Computed values

| Formula | System | Functional | d(Ga-Si) of the new bond, product [Å] | d(C-Si) of the new bond, product [Å] |
|---|---|---|---|---|
| H-terminated Si(110) except at the reaction site | reaction Ga(CH3)3(g) → Ga(CH3)2* + CH3* (dissociative adsorption) at two bonded surface atoms (bare Si and bare Si), 1.25 nm² cell | r2SCAN+rVV10 | 2.42 | 1.89 |